First-principles data

* non-crystalline In–Ga–Zn oxide with [In]:[Ga]:[Zn] = 3:1:2, O atom (of a hydroxyl; neighbours Ga at 1.92 Å (which has 4 O), In at 2.24 Å (5 O), In at 2.27 Å (6 O); H at 1.041 Å; 1.04 Å from the defect) at interstitial H (charge -1; as a hydroxyl; nearest metals Ga at 2.3 Å, Zn at 2.5 Å, In at 2.6 Å, In at 2.8 Å and Zn at 2.8 Å): HSE06 ΔSCF on r2SCAN geometries (remark: a learned potential made the glass; it may ionize in a larger cell; metals trap two of the electrons, and in HSE06 such forms are almost never as stable as charge +1; without the cell's charged background, about 0.2 eV higher per unit of positive charge) O 1s XPS binding energy shift vs. the mean over O atoms in the defect-free film 1.03 eV
* amorphous In-Zn oxide (In:Zn = 5:1), O atom (neighbours Zn at 1.97 Å (which has 4 O), In at 2.07 Å (6 O), In at 2.14 Å (5 O); 2.97 Å from the defect) at interstitial H (charge -1; as H on metal; nearest metals In at 1.8 Å, In at 1.9 Å, In at 3.0 Å, In at 3.5 Å and Zn at 3.6 Å): LAK ΔSCF on r2SCAN geometries (remark: not checked against measurements; a learned potential made the glass; usually not the lowest form at this charge; without the cell's charged background, about 0.2 eV higher per unit of positive charge) O 1s XPS binding energy shift vs. the mean over O atoms in the defect-free film -0.13 eV
* amorphous InGaZnO4 (cooled at 3 K/ps), O atom (neighbours Ga at 1.84 Å (which has 3 O), Ga at 1.85 Å (5 O), In at 2.24 Å (6 O); 3.25 Å from the defect) at an O vacancy holding one H (charge -1; as H on metal; the missing O was bonded to 2 Ga and 2 Zn; nearest metals Ga at 1.6 Å, Zn at 1.7 Å, Zn at 2.0 Å, Ga at 2.5 Å and Zn at 3.4 Å): r2SCAN ΔSCF (remark: not checked against measurements; a learned potential made the glass; it may ionize in a larger cell; metals trap two of the electrons, and in HSE06 such forms are almost never as stable as charge +1; without the cell's charged background, about 0.2 eV higher per unit of positive charge) O 1s XPS binding energy shift vs. the mean over O atoms in the defect-free film -0.78 eV
* pristine (0001) facet of hexagonal-phase La2O3, surface O atom (bonded to O and 3 La; 2.3 Å below the adsorbate-free surface's top heavy atom; one of 2 alike) beside reacted H2O2 (split into 2 × OH (on La)), coverage = 0.83/nm2: r2SCAN ΔSCF on r2SCAN+rVV10 geometries (remark: its lab check passed, but had no case like this; the substrate's O line converged slowly; other products may be lower; a little less sure, as it converged slowly) O 1s relative binding energy (substrate line set to zero) 2.95 eV, final-state relaxation term in BE(O 1s) − BE(substrate O 1s) 0.45 eV